OH/Ir(111) (methylcyclopentadienyl precoverage 1.9 nm⁻²), 1.61 nm² cell
functional: optB88-vdW//rev-vdW-DF2
remark: the same calculation in rev-vdW-DF2 missed its lab check on clean surfaces
formation energy with H2O(g) and H2(g) as reference states: 0.06 eV